{"formula": "ZnSnAs₂ (zinc tin arsenide)", "sg": "R3m", "xc": "SevenNet-l3i5 (machine-learned potential)", "formation energy from the elements [eV per atom]": -0.16, "experiment": "ZnSnAs2 (I-42d): formation enthalpy -58.6 kJ/mol"}
{"formula": "TaNb₂CN₂", "sg": "P-6m2", "xc": "PBEsol", "formation energy from the elements [eV per atom]": -1.02}
{"formula": "BeMg₃Hg₃S₇", "sg": "R3m", "xc": "SevenNet-0 (machine-learned potential)", "formation energy from the elements [eV per atom]": -0.73}
{"formula": "WRu", "sg": "Imma", "xc": "MACE-MPA-0 (machine-learned potential)", "formation energy from the elements [eV per atom]": 0.11}